Formula & Space group & Functional & net spin moment [μ_B/atom] \\
\hline
YTaSiO6 & P-1 & DFT-PBE & 0.00 \\